{"compound": "Ca₄Au₅Si₂", "space_group": "P2/m", "method": "DFT (r2SCAN)", "orbital-resolved DOS at EF for Ca 3d (eV⁻¹ per Ca atom)": 0.30, "orbital-resolved DOS at EF for Au 5d (eV⁻¹ per Au atom)": 0.064, "orbital-resolved DOS at EF for Si 3p (eV⁻¹ per Si atom)": 0.46}
{"compound": "Zr₄ZnC₂Sb", "space_group": "P-6m2", "method": "DFT (r2SCAN)", "orbital-resolved DOS at EF for Zr 4d (eV⁻¹ per Zr atom)": 0.67, "orbital-resolved DOS at EF for Zn 3d (eV⁻¹ per Zn atom)": 0.016, "orbital-resolved DOS at EF for C 2p (eV⁻¹ per C atom)": 0.12, "orbital-resolved DOS at EF for Sb 5s (eV⁻¹ per Sb atom)": 0.027, "orbital-resolved DOS at EF for Sb 5p (eV⁻¹ per Sb atom)": 0.56}